Sc$_2$CCl [No. 194] / PBEsol / ρ$_{ph}$(300 K) along the most conductive axis: 19.43 uOhm cm / ρ$_{max}$/ρ$_{min}$ over crystal directions: 13.71 / resistivity due to phonon scattering at 77 K, calculated with Ziman's formula: 1.88 uOhm cm / phonon-limited TCR at 300 K: 0.44 % per K / Drude relaxation time at 300 K: 14.8 fs / plasma frequency (PBEsol): 3.43 eV